Computed values

* MoCoGeAs in P2_1/m: DFT (r2SCAN) ρ_calc 8.54 g/cm³, energy relative to the most stable decomposition products 85 meV per atom, cohesive energy (E_coh) 4.40 eV per atom, density of states at the Fermi energy 0.43 per eV per atom
* Au in Fm-3m: DFT (r2SCAN) ρ_calc 18.65 g/cm³, energy relative to the most stable decomposition products 2 meV per atom, cohesive energy (E_coh) 3.42 eV per atom, density of states at the Fermi energy 0.27 per eV per atom; vs experiment: density = 19.3 g/cm³ (native gold), cohesive energy = 3.78 eV per atom (at 0 K)
* B2AsP(010) surface in Pna2_1: DFT (r2SCAN) surface energy 1.52 J/m2
* YSc4O6 in Cmcm: DFT (r2SCAN) E_form -3.44 eV per atom
* Zn3Se2S in P3m1: r²SCAN+rVV10 ρ_calc 5.00 g/cm³, energy relative to the most stable decomposition products 11 meV per atom, cohesive energy (E_coh) 3.12 eV per atom
* Hf2Co21B6 in Fm-3m: DFT (r2SCAN) cell volume per atom 10.1 Å³ per atom
* garnet-type La3Sc2Ga3O12: DFT (PBEsol) area-averaged γ of the equilibrium crystal shape (ECS) 1.33 J/m2, flatness of the equilibrium crystal habit 1, elongation of the equilibrium morphology 1, nanoparticle formation energy (size 5 nm) -2.882 eV per atom
* KCu4Au4 in Cmmm: r²SCAN+rVV10 magnetic moment 0.00 μ_B/atom
* SbTeS in P-1: r²SCAN+rVV10 ρ_calc 5.32 g/cm³, energy relative to the most stable decomposition products 30 meV per atom, cohesive energy (E_coh) 2.98 eV per atom
* Pd2ZnAl2 in P4/mbm: DFT (r2SCAN) cell volume per atom 15.1 Å³ per atom
* BiMg4Se2I in I-4: DFT (r2SCAN) E_form -0.98 eV per atom
* Ag3Ta4S8 in P63mc: DFT (r2SCAN) magnetic moment 0.00 μ_B/atom